Simulation summary

Cr1 In1 O8 Sc1 W1 (#156) was studied in PBEsol (remark: doubtful: the cell and its end members may not have kept one structure), where its enthalpy of mixing ΔH_mix from the P-3m1 end members ScInW2O8 and ScInCr2O8 equals 7.004 meV/atom.